According to transition-state theory on r2SCAN+rVV10, a lone Mn atom adsorbed on Cu(110) with both in-plane lattice constants expanded by 1.5% (remark: not checked against measurements; the prefactor is assumed, and may be tenfold off) has a single-path rate of place exchange between adatom and surface atom at 25 °C of 9.1e+07 s⁻¹, a single-path rate of place exchange between adatom and surface atom at 100 °C of 6.7e+08 s⁻¹, a single-path rate of place exchange between adatom and surface atom at 250 °C of 6.5e+09 s⁻¹ and a single-path rate of place exchange between adatom and surface atom at 400 °C of 2.3e+10 s⁻¹.